Simulation summary

CoSi<sub>2</sub> (Fm-3m), randomly distributed substitutional Co on Si sites, defect concentration 18% on the Si sublattice, 12.1 per 100 sites overall, FM starting configuration
functional: DFT (PBEsol)
shortest distance from Co to the nearest Co: 2.23 Å
shortest distance from Co to the nearest Si: 2.24 Å
shortest distance from Si to the nearest Si: 2.60 Å